compound  functional  remark  formation energy (gas-phase references: CH4, NH3, H2) [eV]
CH2NC(ads) on NiSi(111) with Ni/Si termination  r2SCAN+rVV10//rev-vdW-DF2  the same calculation in rev-vdW-DF2 missed its lab check  2.86